Calculated properties

Compound; Space group; Case; Theory; Ionization energy [eV]
NaAlI4; I-4, tetragonal; (100) surface plane, 17.8 Å thin film; PBEsol; 6.48